Calculations on C12H14Cu3I3N4S (space group P-1) with r2SCAN+rVV10 yield a field gradient Vzz (S) of -23.7 ×10²¹ V/m², a field gradient's asymmetry (S) of 0.62, a quadrupole coupling size (S) of 39.8 MHz and a highest NQR line (S) of 21.1 MHz.
With r2SCAN+rVV10, we obtain for C6H10Cu4I4N8S2 (space group P-1) a field gradient Vzz (S) of -26.6 ×10²¹ V/m², a field gradient's asymmetry (S) of 0.73, a quadrupole coupling size (S) of 44.6 MHz and a highest NQR line (S) of 24.2 MHz.
Calculations on Bi2Sc3Te (space group C2/m) with r2SCAN+rVV10 yield a field gradient Vzz (Te) of -0.66 ×10²¹ V/m² and a field gradient's asymmetry (Te) of 0.01.
With r²SCAN, we obtain for ZnSmPO (space group R-3m) a field gradient Vzz (Zn) of 3.08 ×10²¹ V/m², a field gradient's asymmetry (Zn) of 0.00, a quadrupole coupling size (Zn) of 9.10 MHz, a highest NQR line (Zn) of 2.73 MHz, a field gradient Vzz (P) of 0.007 ×10²¹ V/m² and a field gradient's asymmetry (P) of 0.00.